Calculated properties

HSE06 hybrid DFT gives the C_S–V_S complex with the vacancy across the layer in free-standing monolayer 2H-MoS2 (remark: not checked against measurements) a pair binding energy for neutral defects (energy released on pairing) of 1.32 eV.

r2SCAN meta-GGA gives an O atom (bonded to 1 In and 3 Zn at 1.98 to 2.16 Å) in amorphous indium-zinc oxide (1:1 In:Zn) (defect-free, melt-quenched sample 2) (remark: such values missed their lab check; a learned potential made the glass) a ¹⁷O quadrupole coupling constant (C_Q) of 0.88 MHz and a quadrupolar asymmetry of 0.35.

r2SCAN meta-GGA predicts that an O atom (bonded to 3 Ga at 1.87 to 1.98 Å) in amorphous indium-gallium oxide (3:1 In:Ga) (defect-free, melt-quenched sample 1) (remark: such values missed their lab check; a learned potential made the glass) has a ¹⁷O quadrupole coupling constant (C_Q) of 3.72 MHz and a quadrupolar asymmetry of 0.48.

r2SCAN on r2SCAN+rVV10 geometries gives an unsupported 2-cation-layer Hf0.5Zr0.5O2 (001) slab cleaved from the monoclinic P21/c phase (cations ordered in alternating Hf and Zr planes, 2 H2O per surface, in-plane cell area 27 Å²) (remark: not checked against measurements) an E_form from bulk monoclinic P21/c and free molecular H2O at 0 K of -61.0 meV per cation and a parent-crystal ΔE vs. bulk monoclinic (P21/c) of 0.3 meV per cation.

scalar-relativistic PBE0 gives an isolated neutral Mo–Ru atom pair (most stable electronic state found within the spin-unrestricted approach) (remark: unlike r2SCAN's) a net number of unpaired spins at a separation of 0.45 Å of 2, a net number of unpaired spins at a separation of 0.5 Å of 2 and a net number of unpaired spins at a separation of 1.1 Å of 2.

DFT (PBEsol) gives CaRhSn2 (Cmcm) (at the r2SCAN equilibrium geometry, lattice constants ordered a < c < b) a mean Fermi velocity vF of 6.33 ×10⁵ m/s.

DFT (PBEsol) gives Ruddlesden-Popper Ca2TiO4 ((001) film at -2% biaxial strain, space group Pbca) (remark: not checked against measurements) a total-energy difference (strained minus stress-free cell) of 29.7 meV per formula unit and a mean biaxial stress (negative if compressive) of -2.5 GPa.

HSE06 on r2SCAN geometries predicts that an H atom (neighbours Ga at 1.63 Å (which has 3 O), Zn at 1.72 Å (3 O); nearest O at 2.67 and 2.69 Å) at an O vacancy holding one H (charge +1; as H on metal; the missing O was bonded to 1 In, 1 Ga and 1 Zn; nearest metals Zn at 1.8 Å, Ga at 2.0 Å, In at 2.7 Å, Zn at 3.3 Å and Zn at 3.4 Å) in amorphous phase of In-Ga-Zn-O with 5:1:6 cation stoichiometry (remark: such values missed their lab check, which had only other elements; a learned potential made the glass) has a ²H quadrupole coupling constant C_Q of 0.082 MHz and a quadrupolar asymmetry of 0.23.

ωB97M-V//ωB97X-D3(BJ) gives the gas-phase formation of Ti(HCOO)Cl3 and HCl from TiCl4 and HCOOH by protonolysis (remark: this method missed its lab check on transition metals' reaction enthalpies) a reaction enthalpy ΔHr (298 K) of 17.6 kJ/mol, a Gibbs free energy of reaction at 100 °C and 1 bar of 21.2 kJ/mol, a Gibbs free energy of reaction at 200 °C and 1 bar of 22.3 kJ/mol, a Gibbs free energy of reaction at 300 °C and 1 bar of 23.2 kJ/mol and a Gibbs free energy of reaction at 400 °C and 1 bar of 24.1 kJ/mol.

r2SCAN meta-GGA predicts that a Ga atom (with a share of the trapped electrons; neighbours O at 1.82, 1.84 and 1.86 Å; nearest metal Ga at 2.37 Å; 1.73 Å from the defect) at an O vacancy (charge 0; the missing O was bonded to 3 Ga; nearest metals Ga at 1.7 Å, Ga at 1.9 Å, Ga at 2.4 Å, Ga at 2.8 Å and Zn at 3.3 Å) in a-InGaZnO4 obtained at a quenching rate of 3 K ps⁻¹ (remark: not checked against measurements; a learned potential made the glass; with the core hole its sign may differ) has an initial-state Ga 1s core-level binding energy shift relative to the Ga average in the defect-free film of -0.20 eV and a Ga 1s binding energy shift in the initial-state approximation, relative to the same atom without the defect of -0.26 eV.

r2SCAN on HSE06 geometries gives a vacancy of O in monoclinic ZrO2 (P21/c) (charge +1, spin 1/2, on the O site with 3 Zr at a mean 2.09 Å, about C1 symmetry, nucleus: Zr with 6 O at 2.04 to 2.26 Å, with the most spin) (remark: hardly checked against measurements for such a metal; the orbital term is left out, and may be large; the isotropic part lacks core polarization; in a test radical the isotropic part was over 25% off the all-electron value) an anisotropic component (A∥ − A_iso)/2 of the ⁹¹Zr hyperfine tensor of -13.0 MHz.

scalar-relativistic r2SCAN gives an isolated neutral P–Ca atom pair (lowest state found, a positive value means Ca is the positive end of the dipole) a dipole moment with the atoms 1.6 Å apart of 2.74 D, a dipole moment with the atoms 1.8 Å apart of 5.88 D, a dipole moment with the atoms 2 Å apart of 7.91 D and a dipole moment with the atoms 2.2 Å apart of 6.87 D.

HSE06-D3(BJ)//r2SCAN+rVV10 gives the reaction O-H* + Mo(C6H6)2 → O-Mo(C6H6)(C6H6·H)* at a full inhibitor layer of acetic acid (bound by AcOH + OH* → C2H3O2* + H2O; 3.4 per nm²), less one molecule per cell, on amorphous SiO2 surface bearing 4.1 OH groups per nm² (1.45 nm² supercell) (remark: not checked against measurements; a spectator ligand has slipped on or left its metal; a structure isn't fully relaxed; one patch of a glass that a learned potential made; the slab has a lower form) an energy of the adsorbed products relative to the separated reactants of 0.59 eV.

PBE0-D3(BJ)//ωB97X-D3(BJ) predicts that the gas-phase dissociative electron attachment e⁻ + HfCp(NMe2)3 → Hf(NMe2)3⁻ + Cp (remark: not checked against measurements) has a thermochemical threshold at 0 K of 4.12 eV.

a collision-limit estimate on ωB97M(2)//PBE0-D3(BJ) predicts that the gas-phase reaction InCl3(thf) → InCl3 + THF (thf: tetrahydrofuran) (remark: not checked against measurements) has a common logarithm of an upper bound on the high-pressure-limit rate constant in s⁻¹ at 200 °C of 5.2, a common logarithm of an upper bound on the high-pressure-limit rate constant in s⁻¹ at 300 °C of 7.5 and a common logarithm of an upper bound on the high-pressure-limit rate constant in s⁻¹ at 400 °C of 9.0.

CCSD(T)//ωB97X-D3(BJ) predicts that the gas-phase ion-pair formation e⁻ + GeMe3I → GeMe2I⁺ + CH3⁻ + e⁻ (remark: not checked against measurements) has a thermochemical threshold at 0 K of 10.11 eV.